Task: estimate the HSE06 hybrid DFT result for PbZn3S4 in Pm-3m (remark: doubtful: it includes the strain energy of another functional's geometry).
Answer: enthalpy of mixing ΔH_mix from the Fm-3m end members PbS and ZnS 184.4 meV/atom